DFT results

ScAlO3 in R3c; LDA (remark: doubtful: it includes the strain energy of another functional's geometry); formation energy: -3.62 eV per atom